Relaxed structures from a DFT study of the Si vacancy on Pd-terminated Fe2P-type Pd2Si(11-20)

They can include metastable forms and reference structures, such as a clean host or a free molecule. Learned potentials proposed many of the starting structures, and made any amorphous part.

A slab (Pd136Si71), relaxed in r2SCAN with the first 88 atoms held:
207
Lattice="14.0048 -11.2088 0 14.0048 11.2088 0 0 0 24" pbc="T T F"
Pd 14.005 -9.725 6.5
Pd 3.501 -1.483 6.5
Pd 7.002 -1.483 6.5
Pd 10.504 -1.483 6.5
Pd 14.005 -1.483 6.5
Pd 17.506 -1.483 6.5
Pd 21.007 -1.483 6.5
Pd 24.508 -1.483 6.5
Pd 3.501 1.483 6.5
Pd 7.002 1.483 6.5
Pd 10.504 1.483 6.5
Pd 14.005 1.483 6.5
Pd 17.506 1.483 6.5
Pd 21.007 1.483 6.5
Pd 24.508 1.483 6.5
Pd 14.005 9.725 6.5
Si 10.504 -7.473 7.356
Si 14.005 -7.473 7.356
Si 17.506 -7.472 7.356
Si 7.002 -3.736 7.356
Si 10.504 -3.736 7.356
Si 14.005 -3.736 7.356
Si 17.506 -3.736 7.356
Si 21.007 -3.736 7.356
Si 1.751 0 7.356
Si 5.252 0 7.356
Si 8.753 0 7.356
Si 12.254 0 7.356
Si 15.755 0 7.356
Si 19.257 0 7.356
Si 22.758 0 7.356
Si 26.259 0 7.356
Si 7.002 3.736 7.356
Si 10.504 3.736 7.356
Si 14.005 3.736 7.356
Si 17.506 3.736 7.356
Si 21.007 3.736 7.356
Si 10.504 7.472 7.356
Si 14.005 7.473 7.356
Si 17.506 7.472 7.356
Pd 8.753 -5.604 8.045
Pd 12.254 -5.604 8.045
Pd 15.755 -5.604 8.045
Pd 19.257 -5.604 8.045
Pd 8.753 5.604 8.045
Pd 12.254 5.604 8.045
Pd 15.755 5.604 8.045
Pd 19.257 5.604 8.045
Pd 12.254 -9.003 8.63
Pd 15.755 -9.003 8.63
Pd 5.252 -2.206 8.63
Pd 8.753 -2.206 8.63
Pd 12.254 -2.206 8.63
Pd 15.755 -2.206 8.63
Pd 19.257 -2.206 8.63
Pd 22.758 -2.206 8.63
Pd 5.252 2.206 8.63
Pd 8.753 2.206 8.63
Pd 12.254 2.206 8.63
Pd 15.755 2.206 8.63
Pd 19.257 2.206 8.63
Pd 22.758 2.206 8.63
Pd 12.254 9.003 8.63
Pd 15.755 9.003 8.63
Pd 0 0 9.069
Pd 3.501 0 9.069
Pd 7.002 0 9.069
Pd 10.504 0 9.069
Pd 14.005 0 9.069
Pd 17.506 0 9.069
Pd 21.007 0 9.069
Pd 24.508 0 9.069
Pd 10.504 -7.088 9.736
Pd 14.005 -7.088 9.736
Pd 17.506 -7.088 9.736
Pd 7.002 -4.121 9.736
Pd 10.504 -4.121 9.736
Pd 14.005 -4.121 9.736
Pd 17.506 -4.121 9.736
Pd 21.007 -4.121 9.736
Pd 7.002 4.121 9.736
Pd 10.504 4.121 9.736
Pd 14.005 4.121 9.736
Pd 17.506 4.121 9.736
Pd 21.007 4.121 9.736
Pd 10.504 7.088 9.736
Pd 14.005 7.088 9.736
Pd 17.506 7.088 9.736
Si 8.752 -5.599 10.575
Si 12.274 -5.604 10.63
Si 15.762 -5.588 10.621
Si 19.244 -5.643 10.591
Si 3.639 -1.885 10.639
Si 6.95 -1.856 10.644
Si 10.506 -1.866 10.599
Si 14.011 -1.857 10.607
Si 17.545 -1.856 10.585
Si 21.012 -1.866 10.579
Si 24.492 -1.877 10.583
Si 3.379 1.84 10.631
Si 7.088 1.865 10.623
Si 10.487 1.86 10.615
Si 13.999 1.866 10.609
Si 17.495 1.876 10.616
Si 21.053 1.872 10.621
Si 24.548 1.877 10.587
Si 8.748 5.602 10.591
Si 12.253 5.585 10.596
Si 15.755 5.614 10.597
Si 19.261 5.576 10.598
Si 13.935 9.313 10.585
Si 13.936 -9.343 10.664
Pd 22.763 0.012 11.247
Pd 1.783 -0.323 11.251
Pd 8.706 -0.04 11.284
Pd 12.24 0.03 11.27
Pd 26.278 0.006 11.254
Pd 15.76 0.051 11.268
Pd 5.206 0.214 11.282
Pd 19.284 0.171 11.256
Pd 5.227 3.157 11.647
Pd 15.742 -7.897 11.69
Pd 19.24 -3.398 11.841
Pd 22.748 -3.387 11.848
Pd 8.684 -3.314 11.826
Pd 12.246 -3.312 11.784
Pd 15.803 -3.299 11.791
Pd 12.236 3.329 11.811
Pd 15.738 3.344 11.811
Pd 19.288 3.317 11.808
Pd 22.768 3.33 11.782
Pd 8.771 3.374 11.824
Pd 12.211 7.767 11.84
Pd 15.817 7.893 11.786
Pd 12.293 -7.819 11.93
Pd 5.277 -3.447 11.867
Pd 17.538 -5.681 12.325
Pd 10.481 -5.58 12.264
Pd 14.028 -5.514 12.309
Pd 6.975 5.561 12.27
Pd 10.489 5.582 12.285
Pd 14.01 5.595 12.297
Pd 17.499 5.552 12.289
Pd 21.043 5.56 12.281
Pd 17.588 -1.367 12.919
Pd 20.998 -1.417 12.91
Pd 24.542 -1.444 12.932
Pd 24.52 1.42 12.927
Pd 14.163 -9.932 13.018
Pd 10.498 -1.431 12.966
Pd 14.005 -1.425 12.961
Pd 6.827 -1.342 13.024
Pd 10.435 1.412 12.992
Pd 13.992 1.434 12.985
Pd 21.089 1.437 13.033
Pd 17.503 1.467 13.006
Pd 13.863 9.654 12.978
Pd 3.727 -1.445 13.063
Pd 3.121 1.401 13.098
Pd 7.068 1.519 13.063
Si 1.729 -0.41 13.779
Si 5.16 0.374 13.8
Si 16.822 -7.47 13.906
Si 10.72 -7.394 13.911
Si 7.076 -3.847 13.879
Si 10.474 -3.756 13.942
Si 17.651 -3.665 13.873
Si 21.037 -3.746 13.909
Si 8.717 -0.055 13.915
Si 12.236 0.016 13.897
Si 15.765 0.037 13.891
Si 22.796 -0.026 13.884
Si 26.244 -0.011 13.903
Si 19.296 0.077 13.924
Si 10.479 3.805 13.922
Si 17.578 7.297 13.934
Si 10.496 7.394 13.924
Si 14.039 -3.781 14.021
Si 13.979 3.803 13.952
Si 17.504 3.8 13.996
Si 21.081 3.792 13.958
Si 7.045 3.879 14.003
Si 13.867 7.321 13.996
Pd 14.472 -7.444 14.143
Pd 8.799 -5.567 14.489
Pd 12.149 -5.398 14.451
Pd 19.359 -5.358 14.489
Pd 15.971 -5.167 14.531
Pd 4.99 2.83 14.465
Pd 15.745 5.547 14.497
Pd 19.289 5.46 14.483
Pd 12.211 5.55 14.508
Pd 8.729 5.687 14.487
Pd 15.753 8.549 14.671
Pd 12.271 -8.944 14.79
Pd 8.709 -2.424 14.774
Pd 12.256 -2.429 14.786
Pd 22.776 -2.416 14.77
Pd 15.825 -2.333 14.76
Pd 19.331 -2.33 14.832
Pd 12.222 2.471 14.779
Pd 15.729 2.49 14.801
Pd 19.293 2.486 14.794
Pd 22.908 2.578 14.758
Pd 5.331 -2.754 14.887
Pd 8.785 2.547 14.872
Pd 12.169 8.724 14.869

A slab (Pd136Si71), relaxed in r2SCAN with the first 88 atoms held:
207
Lattice="14.0048 -11.2088 0 14.0048 11.2088 0 0 0 24" pbc="T T F"
Pd 14.005 -9.725 6.5
Pd 3.501 -1.483 6.5
Pd 7.002 -1.483 6.5
Pd 10.504 -1.483 6.5
Pd 14.005 -1.483 6.5
Pd 17.506 -1.483 6.5
Pd 21.007 -1.483 6.5
Pd 24.508 -1.483 6.5
Pd 3.501 1.483 6.5
Pd 7.002 1.483 6.5
Pd 10.504 1.483 6.5
Pd 14.005 1.483 6.5
Pd 17.506 1.483 6.5
Pd 21.007 1.483 6.5
Pd 24.508 1.483 6.5
Pd 14.005 9.725 6.5
Si 10.504 -7.473 7.356
Si 14.005 -7.473 7.356
Si 17.506 -7.472 7.356
Si 7.002 -3.736 7.356
Si 10.504 -3.736 7.356
Si 14.005 -3.736 7.356
Si 17.506 -3.736 7.356
Si 21.007 -3.736 7.356
Si 1.751 0 7.356
Si 5.252 0 7.356
Si 8.753 0 7.356
Si 12.254 0 7.356
Si 15.755 0 7.356
Si 19.257 0 7.356
Si 22.758 0 7.356
Si 26.259 0 7.356
Si 7.002 3.736 7.356
Si 10.504 3.736 7.356
Si 14.005 3.736 7.356
Si 17.506 3.736 7.356
Si 21.007 3.736 7.356
Si 10.504 7.472 7.356
Si 14.005 7.473 7.356
Si 17.506 7.472 7.356
Pd 8.753 -5.604 8.045
Pd 12.254 -5.604 8.045
Pd 15.755 -5.604 8.045
Pd 19.257 -5.604 8.045
Pd 8.753 5.604 8.045
Pd 12.254 5.604 8.045
Pd 15.755 5.604 8.045
Pd 19.257 5.604 8.045
Pd 12.254 -9.003 8.63
Pd 15.755 -9.003 8.63
Pd 5.252 -2.206 8.63
Pd 8.753 -2.206 8.63
Pd 12.254 -2.206 8.63
Pd 15.755 -2.206 8.63
Pd 19.257 -2.206 8.63
Pd 22.758 -2.206 8.63
Pd 5.252 2.206 8.63
Pd 8.753 2.206 8.63
Pd 12.254 2.206 8.63
Pd 15.755 2.206 8.63
Pd 19.257 2.206 8.63
Pd 22.758 2.206 8.63
Pd 12.254 9.003 8.63
Pd 15.755 9.003 8.63
Pd 0 0 9.069
Pd 3.501 0 9.069
Pd 7.002 0 9.069
Pd 10.504 0 9.069
Pd 14.005 0 9.069
Pd 17.506 0 9.069
Pd 21.007 0 9.069
Pd 24.508 0 9.069
Pd 10.504 -7.088 9.736
Pd 14.005 -7.088 9.736
Pd 17.506 -7.088 9.736
Pd 7.002 -4.121 9.736
Pd 10.504 -4.121 9.736
Pd 14.005 -4.121 9.736
Pd 17.506 -4.121 9.736
Pd 21.007 -4.121 9.736
Pd 7.002 4.121 9.736
Pd 10.504 4.121 9.736
Pd 14.005 4.121 9.736
Pd 17.506 4.121 9.736
Pd 21.007 4.121 9.736
Pd 10.504 7.088 9.736
Pd 14.005 7.088 9.736
Pd 17.506 7.088 9.736
Si 3.447 1.875 10.51
Si 8.759 -5.63 10.614
Si 12.274 -5.638 10.592
Si 15.758 -5.568 10.611
Si 19.269 -5.596 10.646
Si 7.086 -1.896 10.578
Si 10.499 -1.87 10.572
Si 17.537 -1.857 10.606
Si 21.041 -1.855 10.588
Si 24.454 -1.865 10.55
Si 13.947 -1.847 10.585
Si 14.028 1.873 10.63
Si 17.508 1.869 10.611
Si 21 1.876 10.619
Si 8.726 5.578 10.628
Si 12.256 5.568 10.567
Si 15.744 5.576 10.616
Si 19.267 5.611 10.583
Si 14.015 9.338 10.586
Si 14.206 -9.331 10.715
Si 3.396 -1.909 10.653
Si 6.921 1.843 10.661
Si 10.452 1.869 10.651
Si 24.544 1.881 10.65
Pd 5.233 -0.316 11.248
Pd 1.72 -0.138 11.182
Pd 8.694 0.119 11.286
Pd 15.744 0.058 11.281
Pd 19.274 0.067 11.269
Pd 22.811 0.201 11.271
Pd 12.187 0.261 11.286
Pd 26.422 0.315 11.319
Pd 12.32 -7.983 11.724
Pd 15.705 -3.203 11.731
Pd 8.735 3.229 11.689
Pd 15.788 -7.793 11.838
Pd 12.25 -3.39 11.843
Pd 5.183 -3.333 11.779
Pd 19.331 -3.284 11.788
Pd 5.218 3.287 11.752
Pd 12.185 3.263 11.792
Pd 15.751 3.342 11.825
Pd 19.276 3.339 11.815
Pd 22.78 3.306 11.79
Pd 12.26 7.844 11.772
Pd 8.818 -3.439 11.871
Pd 22.737 -3.392 11.865
Pd 15.725 7.698 11.886
Pd 10.526 5.591 12.243
Pd 10.557 -5.68 12.272
Pd 14.008 -5.612 12.306
Pd 17.502 -5.397 12.279
Pd 13.935 5.532 12.332
Pd 17.547 5.545 12.264
Pd 21.001 5.599 12.309
Pd 6.991 5.5 12.39
Pd 24.627 -1.341 12.829
Pd 3.462 1.273 12.756
Pd 10.505 -1.379 12.882
Pd 21.092 -1.358 12.919
Pd 13.881 -1.337 12.916
Pd 14.054 9.75 12.914
Pd 7.037 -1.569 12.956
Pd 17.534 -1.418 12.96
Pd 17.518 1.439 12.991
Pd 13.997 1.484 13.039
Pd 21.031 1.468 13.021
Pd 3.249 -1.518 13.053
Pd 6.8 1.329 13.075
Pd 24.613 1.478 13.126
Pd 14.55 -9.882 13.238
Pd 10.276 1.483 13.205
Si 5.138 -0.323 13.812
Si 26.5 0.157 13.839
Si 13.672 7.433 13.817
Si 10.535 -3.779 13.892
Si 21.142 -3.674 13.908
Si 13.869 -3.641 13.881
Si 8.65 -0.101 13.856
Si 15.737 0.024 13.882
Si 19.292 0.041 13.903
Si 12.173 0.139 13.925
Si 22.831 0.085 13.899
Si 17.421 7.337 13.866
Si 10.708 7.554 13.888
Si 10.628 -7.367 14.007
Si 14.655 -7.356 13.991
Si 7.087 -3.891 14.027
Si 5.905 3.669 14.045
Si 17.545 3.755 13.96
Si 10.38 3.875 13.953
Si 20.989 3.851 13.988
Si 17.522 -3.726 14.078
Si 14.011 3.818 14.054
Pd 17.464 -7.191 14.221
Pd 12.636 -8.463 14.541
Pd 8.851 -5.581 14.485
Pd 12.215 -5.414 14.492
Pd 15.583 -5.162 14.521
Pd 8.195 3.167 14.476
Pd 15.859 5.375 14.471
Pd 12.147 5.585 14.515
Pd 19.219 5.554 14.508
Pd 8.978 6.012 14.466
Pd 19.406 -5.176 14.576
Si 16.345 -9.143 14.667
Pd 5.213 -2.643 14.697
Pd 15.686 -2.318 14.734
Pd 22.919 -2.284 14.74
Pd 8.816 -2.457 14.791
Pd 12.164 -2.307 14.823
Pd 19.344 -2.324 14.777
Pd 15.781 2.439 14.834
Pd 19.277 2.461 14.836
Pd 12.189 2.577 14.785
Pd 22.785 2.601 14.779
Pd 15.534 8.312 14.822
Pd 12.268 9.047 14.87
Pd 4.784 1.717 15.022

A slab (Pd136Si71), relaxed in r2SCAN with the first 88 atoms held:
207
Lattice="14.0048 -11.2088 0 14.0048 11.2088 0 0 0 24" pbc="T T F"
Pd 14.005 -9.725 6.5
Pd 3.501 -1.483 6.5
Pd 7.002 -1.483 6.5
Pd 10.504 -1.483 6.5
Pd 14.005 -1.483 6.5
Pd 17.506 -1.483 6.5
Pd 21.007 -1.483 6.5
Pd 24.508 -1.483 6.5
Pd 3.501 1.483 6.5
Pd 7.002 1.483 6.5
Pd 10.504 1.483 6.5
Pd 14.005 1.483 6.5
Pd 17.506 1.483 6.5
Pd 21.007 1.483 6.5
Pd 24.508 1.483 6.5
Pd 14.005 9.725 6.5
Si 10.504 -7.473 7.356
Si 14.005 -7.473 7.356
Si 17.506 -7.472 7.356
Si 7.002 -3.736 7.356
Si 10.504 -3.736 7.356
Si 14.005 -3.736 7.356
Si 17.506 -3.736 7.356
Si 21.007 -3.736 7.356
Si 1.751 0 7.356
Si 5.252 0 7.356
Si 8.753 0 7.356
Si 12.254 0 7.356
Si 15.755 0 7.356
Si 19.257 0 7.356
Si 22.758 0 7.356
Si 26.259 0 7.356
Si 7.002 3.736 7.356
Si 10.504 3.736 7.356
Si 14.005 3.736 7.356
Si 17.506 3.736 7.356
Si 21.007 3.736 7.356
Si 10.504 7.472 7.356
Si 14.005 7.473 7.356
Si 17.506 7.472 7.356
Pd 8.753 -5.604 8.045
Pd 12.254 -5.604 8.045
Pd 15.755 -5.604 8.045
Pd 19.257 -5.604 8.045
Pd 8.753 5.604 8.045
Pd 12.254 5.604 8.045
Pd 15.755 5.604 8.045
Pd 19.257 5.604 8.045
Pd 12.254 -9.003 8.63
Pd 15.755 -9.003 8.63
Pd 5.252 -2.206 8.63
Pd 8.753 -2.206 8.63
Pd 12.254 -2.206 8.63
Pd 15.755 -2.206 8.63
Pd 19.257 -2.206 8.63
Pd 22.758 -2.206 8.63
Pd 5.252 2.206 8.63
Pd 8.753 2.206 8.63
Pd 12.254 2.206 8.63
Pd 15.755 2.206 8.63
Pd 19.257 2.206 8.63
Pd 22.758 2.206 8.63
Pd 12.254 9.003 8.63
Pd 15.755 9.003 8.63
Pd 0 0 9.069
Pd 3.501 0 9.069
Pd 7.002 0 9.069
Pd 10.504 0 9.069
Pd 14.005 0 9.069
Pd 17.506 0 9.069
Pd 21.007 0 9.069
Pd 24.508 0 9.069
Pd 10.504 -7.088 9.736
Pd 14.005 -7.088 9.736
Pd 17.506 -7.088 9.736
Pd 7.002 -4.121 9.736
Pd 10.504 -4.121 9.736
Pd 14.005 -4.121 9.736
Pd 17.506 -4.121 9.736
Pd 21.007 -4.121 9.736
Pd 7.002 4.121 9.736
Pd 10.504 4.121 9.736
Pd 14.005 4.121 9.736
Pd 17.506 4.121 9.736
Pd 21.007 4.121 9.736
Pd 10.504 7.088 9.736
Pd 14.005 7.088 9.736
Pd 17.506 7.088 9.736
Si 8.774 -5.634 10.596
Si 12.257 -5.565 10.643
Si 15.739 -5.599 10.61
Si 19.25 -5.577 10.575
Si 3.481 -1.877 10.604
Si 6.997 -1.88 10.593
Si 21.095 -1.868 10.645
Si 24.383 -1.892 10.631
Si 10.453 -1.849 10.644
Si 24.61 1.847 10.623
Si 3.487 1.872 10.575
Si 6.994 1.86 10.579
Si 10.482 1.869 10.589
Si 13.985 1.88 10.567
Si 17.558 1.862 10.607
Si 20.929 1.858 10.618
Si 8.749 5.583 10.587
Si 12.251 5.618 10.6
Si 15.759 5.579 10.597
Si 19.256 5.615 10.578
Si 14.089 9.313 10.593
Si 14.039 -9.343 10.662
Si 17.5 -1.859 10.658
Si 14.012 -1.834 10.651
Pd 26.238 -0.347 11.244
Pd 5.252 -0.135 11.242
Pd 19.259 -0.236 11.306
Pd 8.768 -0.093 11.272
Pd 1.728 0.038 11.261
Pd 12.227 -0.038 11.267
Pd 15.801 0.044 11.274
Pd 22.784 0.175 11.282
Pd 12.252 -7.865 11.726
Pd 12.238 -3.174 11.677
Pd 15.757 -3.208 11.667
Pd 22.765 3.174 11.687
Pd 5.23 -3.364 11.833
Pd 19.281 -3.265 11.81
Pd 5.236 3.347 11.796
Pd 8.733 3.347 11.82
Pd 15.822 3.315 11.797
Pd 12.211 3.368 11.812
Pd 19.258 3.383 11.815
Pd 15.788 7.757 11.845
Pd 12.224 7.881 11.792
Pd 15.723 -7.864 11.879
Pd 22.728 -3.454 11.856
Pd 8.813 -3.381 11.852
Pd 7.016 -5.614 12.247
Pd 10.482 -5.672 12.341
Pd 17.508 -5.572 12.257
Pd 14.017 -5.453 12.314
Pd 6.96 5.571 12.265
Pd 10.496 5.577 12.289
Pd 14.002 5.573 12.295
Pd 17.528 5.586 12.285
Pd 3.566 1.382 12.907
Pd 6.974 1.388 12.915
Pd 10.46 1.426 12.943
Pd 13.976 1.523 12.916
Pd 13.794 -9.898 13.013
Pd 7.009 -1.476 12.967
Pd 24.294 -1.483 13.049
Pd 3.43 -1.443 12.973
Pd 21.195 -1.402 13.05
Pd 14.041 -1.289 13.047
Pd 17.663 1.388 12.981
Pd 20.88 1.438 13.025
Pd 14.162 9.673 12.99
Pd 10.528 -1.427 13.124
Pd 24.829 1.344 13.053
Pd 17.328 -1.494 13.178
Si 17.571 -7.547 13.822
Si 26.276 -0.424 13.778
Si 12.251 0.098 13.833
Si 15.764 0.202 13.815
Si 22.805 0.288 13.822
Si 11.065 -7.621 13.878
Si 21.02 -3.904 13.914
Si 6.933 -3.784 13.946
Si 10.294 -3.762 13.912
Si 19.27 -0.209 13.902
Si 5.255 -0.077 13.9
Si 8.711 -0.002 13.937
Si 1.746 0.052 13.886
Si 6.954 3.739 13.901
Si 10.462 3.772 13.943
Si 17.567 3.809 13.915
Si 20.962 3.832 13.922
Si 17.514 7.377 13.933
Si 17.479 -3.885 14.031
Si 13.987 3.829 13.987
Si 10.421 7.291 13.961
Si 14.119 7.301 13.986
Pd 13.467 -7.328 14.209
Pd 15.262 -3.26 14.403
Pd 19.225 -5.681 14.474
Pd 8.534 -5.481 14.537
Pd 12.471 -3.034 14.464
Pd 22.933 2.684 14.523
Pd 8.696 5.435 14.488
Pd 12.235 5.534 14.496
Pd 15.794 5.531 14.504
Pd 19.297 5.657 14.493
Pd 16.06 -5.884 14.581
Pd 15.751 -8.851 14.665
Pd 19.31 -2.57 14.74
Pd 15.794 2.497 14.722
Pd 12.258 8.544 14.678
Si 13.761 -5.035 14.802
Pd 5.211 -2.439 14.805
Pd 5.27 2.365 14.81
Pd 8.701 2.411 14.779
Pd 12.226 2.462 14.771
Pd 22.709 -2.726 14.933
Pd 8.635 -2.421 14.889
Pd 19.254 2.561 14.883
Pd 15.815 8.663 14.877
Pd 11.415 -5.582 14.967

A slab (Pd136Si71), relaxed in r2SCAN with the first 88 atoms held:
207
Lattice="14.0048 -11.2088 0 14.0048 11.2088 0 0 0 24" pbc="T T F"
Pd 14.005 -9.725 6.5
Pd 3.501 -1.483 6.5
Pd 7.002 -1.483 6.5
Pd 10.504 -1.483 6.5
Pd 14.005 -1.483 6.5
Pd 17.506 -1.483 6.5
Pd 21.007 -1.483 6.5
Pd 24.508 -1.483 6.5
Pd 3.501 1.483 6.5
Pd 7.002 1.483 6.5
Pd 10.504 1.483 6.5
Pd 14.005 1.483 6.5
Pd 17.506 1.483 6.5
Pd 21.007 1.483 6.5
Pd 24.508 1.483 6.5
Pd 14.005 9.725 6.5
Si 10.504 -7.473 7.356
Si 14.005 -7.473 7.356
Si 17.506 -7.472 7.356
Si 7.002 -3.736 7.356
Si 10.504 -3.736 7.356
Si 14.005 -3.736 7.356
Si 17.506 -3.736 7.356
Si 21.007 -3.736 7.356
Si 1.751 0 7.356
Si 5.252 0 7.356
Si 8.753 0 7.356
Si 12.254 0 7.356
Si 15.755 0 7.356
Si 19.257 0 7.356
Si 22.758 0 7.356
Si 26.259 0 7.356
Si 7.002 3.736 7.356
Si 10.504 3.736 7.356
Si 14.005 3.736 7.356
Si 17.506 3.736 7.356
Si 21.007 3.736 7.356
Si 10.504 7.472 7.356
Si 14.005 7.473 7.356
Si 17.506 7.472 7.356
Pd 8.753 -5.604 8.045
Pd 12.254 -5.604 8.045
Pd 15.755 -5.604 8.045
Pd 19.257 -5.604 8.045
Pd 8.753 5.604 8.045
Pd 12.254 5.604 8.045
Pd 15.755 5.604 8.045
Pd 19.257 5.604 8.045
Pd 12.254 -9.003 8.63
Pd 15.755 -9.003 8.63
Pd 5.252 -2.206 8.63
Pd 8.753 -2.206 8.63
Pd 12.254 -2.206 8.63
Pd 15.755 -2.206 8.63
Pd 19.257 -2.206 8.63
Pd 22.758 -2.206 8.63
Pd 5.252 2.206 8.63
Pd 8.753 2.206 8.63
Pd 12.254 2.206 8.63
Pd 15.755 2.206 8.63
Pd 19.257 2.206 8.63
Pd 22.758 2.206 8.63
Pd 12.254 9.003 8.63
Pd 15.755 9.003 8.63
Pd 0 0 9.069
Pd 3.501 0 9.069
Pd 7.002 0 9.069
Pd 10.504 0 9.069
Pd 14.005 0 9.069
Pd 17.506 0 9.069
Pd 21.007 0 9.069
Pd 24.508 0 9.069
Pd 10.504 -7.088 9.736
Pd 14.005 -7.088 9.736
Pd 17.506 -7.088 9.736
Pd 7.002 -4.121 9.736
Pd 10.504 -4.121 9.736
Pd 14.005 -4.121 9.736
Pd 17.506 -4.121 9.736
Pd 21.007 -4.121 9.736
Pd 7.002 4.121 9.736
Pd 10.504 4.121 9.736
Pd 14.005 4.121 9.736
Pd 17.506 4.121 9.736
Pd 21.007 4.121 9.736
Pd 10.504 7.088 9.736
Pd 14.005 7.088 9.736
Pd 17.506 7.088 9.736
Si 14.005 -9.324 10.571
Si 8.753 -5.618 10.577
Si 12.27 -5.607 10.638
Si 15.739 -5.607 10.638
Si 19.257 -5.618 10.577
Si 3.543 -1.878 10.604
Si 7.009 -1.864 10.588
Si 10.491 -1.863 10.591
Si 14.005 -1.863 10.6
Si 17.519 -1.863 10.591
Si 21.001 -1.864 10.588
Si 24.467 -1.878 10.604
Si 3.446 1.861 10.607
Si 6.991 1.868 10.628
Si 10.517 1.875 10.619
Si 14.005 1.872 10.612
Si 17.493 1.875 10.619
Si 21.019 1.868 10.628
Si 24.563 1.861 10.606
Si 8.752 5.595 10.596
Si 12.252 5.606 10.6
Si 15.757 5.606 10.6
Si 19.258 5.595 10.596
Si 14.005 9.324 10.604
Pd 1.771 -0.151 11.239
Pd 26.239 -0.15 11.239
Pd 5.252 0.045 11.261
Pd 22.758 0.045 11.261
Pd 8.736 0.141 11.265
Pd 12.251 0.056 11.264
Pd 15.758 0.055 11.264
Pd 19.274 0.141 11.265
Pd 5.259 -3.382 11.845
Pd 8.764 -3.377 11.838
Pd 19.246 -3.376 11.838
Pd 22.751 -3.382 11.846
Pd 12.237 -3.337 11.811
Pd 15.772 -3.336 11.81
Pd 5.253 3.285 11.752
Pd 8.73 3.335 11.817
Pd 19.28 3.335 11.817
Pd 22.756 3.286 11.752
Pd 12.258 3.367 11.827
Pd 15.751 3.367 11.827
Pd 12.241 7.842 11.819
Pd 15.768 7.843 11.818
Pd 12.24 -7.843 11.86
Pd 15.77 -7.843 11.859
Pd 7.02 -5.619 12.274
Pd 10.472 -5.624 12.274
Pd 14.005 -5.588 12.344
Pd 17.537 -5.624 12.274
Pd 6.985 5.59 12.274
Pd 10.493 5.592 12.297
Pd 14.005 5.61 12.292
Pd 17.517 5.592 12.297
Pd 14.005 -9.879 12.837
Pd 7.021 -1.414 12.924
Pd 10.464 -1.387 12.934
Pd 14.005 -1.425 12.948
Pd 17.546 -1.386 12.934
Pd 20.989 -1.414 12.924
Pd 3.525 -1.451 12.982
Pd 24.485 -1.451 12.981
Pd 3.454 1.397 12.967
Pd 14.005 1.442 12.991
Pd 24.555 1.397 12.966
Pd 10.51 1.459 13.011
Pd 17.499 1.459 13.011
Pd 14.005 9.719 13.001
Pd 6.951 1.444 13.059
Pd 21.06 1.444 13.058
Si 10.81 -7.424 13.895
Si 17.2 -7.424 13.894
Si 7.035 -3.784 13.925
Si 20.974 -3.784 13.924
Si 10.421 -3.717 13.89
Si 17.589 -3.717 13.891
Si 1.737 -0.062 13.889
Si 26.272 -0.061 13.889
Si 5.241 -0.02 13.881
Si 12.252 0.02 13.892
Si 15.757 0.02 13.892
Si 22.769 -0.02 13.882
Si 8.739 0.059 13.92
Si 19.271 0.059 13.92
Si 6.969 3.839 13.938
Si 14.005 3.833 13.947
Si 21.041 3.839 13.938
Si 14.005 -3.819 13.989
Si 10.513 3.839 13.968
Si 17.497 3.839 13.968
Si 10.452 7.385 13.952
Si 14.005 7.379 13.965
Si 17.558 7.385 13.952
Pd 8.731 -5.472 14.483
Pd 19.279 -5.472 14.483
Pd 12.07 -5.334 14.47
Pd 15.939 -5.334 14.47
Pd 8.71 5.638 14.489
Pd 12.253 5.618 14.5
Pd 15.756 5.618 14.5
Pd 19.3 5.638 14.489
Pd 12.434 -8.915 14.735
Pd 15.576 -8.915 14.735
Pd 5.103 2.673 14.702
Pd 22.907 2.673 14.702
Pd 5.298 -2.458 14.784
Pd 22.712 -2.458 14.784
Pd 8.726 -2.372 14.816
Pd 12.232 -2.413 14.753
Pd 15.777 -2.413 14.753
Pd 19.284 -2.372 14.816
Pd 8.744 2.549 14.787
Pd 12.267 2.514 14.802
Pd 15.743 2.514 14.802
Pd 19.266 2.549 14.787
Pd 12.224 8.685 14.782
Pd 15.786 8.685 14.781
